Computed values

Formula, Symmetry, System, Functional, Remark, Result
KRb3Ge2As4, Cm, -, r²SCAN, -, cell volume per atom 33.1 A^3/atom
In4GeS3, I4/mmm, +2% uniaxial strain along [100], PET-OMat-S (machine-learned potential), -, cell volume per atom 23.1 A^3/atom
ZrSn2Te6, C2/m, -, MACE-MPA-0 (machine-learned potential), doubtful: it includes the strain energy of another functional's geometry, E_f -0.37 eV atom⁻¹
Ta4AuC2As, P-6m2, -, optB88-vdW, doubtful: it includes the strain energy of another functional's geometry, E_f -0.58 eV atom⁻¹